First-principles data

crystal	space group	case	theory	result	expt.
Ga2Te5	I4/m	-	r²SCAN+rVV10	ΔHf -0.29 eV atom⁻¹	-
MoO3	Pm-3m	-	r²SCAN	density ρ 4.39 g/cc; E_compound − E_competing phases 116 meV/atom; E_coh per atom 5.49 eV atom⁻¹	MoO3 (molybdite, orthorhombic, Pnma): density = 4.692 g/cm³ (294 K); MoO3 (rhombic, Pnma): cohesive energy = 5.5367 eV per atom (0 K)
MgTiV2N4	Pnnm	-	r²SCAN	theoretical bandgap energy 0.00 eV	-
rock-salt LiF	-	-	HSE06	total magnetic moment per atom 0.00 Bohr magnetons per atom	-
CaReMnB6	Imm2	-	GGA-PBE	mean atomic volume 9.6 Å^3/atom	-
Ti3Re3Si2B	P-62m	spin-restricted	r²SCAN	ΔHf -0.78 eV atom⁻¹	-
Na2MnH2O	Cc	transition: Néel	r²SCAN fit to orders	T_N^MF (total-energy mapping) 1007 K; Curie–Weiss temperature ΘCW from exchange parameters fitted to magnetic orderings -1141 K; magnon bandwidth from energy mapping 105 meV; magnon velocity from energy mapping 40.8 km s⁻¹	-
Cs2RbI3	Immm	-	HSEsol	ΔHf -1.67 eV atom⁻¹	-
tetragonal SrMoO4	-	-	r²SCANh	ΔHf -2.75 eV atom⁻¹	formation enthalpy = -2.6966 eV/atom (298 K)
Mg6Zr4As5Se5	P-3m1	substrate: Si(111)	r²SCAN+rVV10	misfit strain for the best simple lattice match to Si(111) 0.0 %; misfit strain for the best symmetry-preserving match to Si(111) 0.0 %; lattice mismatch strain with Si(111) for the best simple match that retains symmetry 0.0 %; minimal coincident interface area (MCIA) with Si(111) at 2% tolerance 13 Å²	-
Pb2MgTeO6	R-3	-	r²SCAN	density ρ 8.61 g/cc; E_compound − E_competing phases 2 meV/atom; E_coh per atom 4.28 eV atom⁻¹	-
CsInBr3	P21/c	-	HSE06	theoretical bandgap energy 1.31 eV	-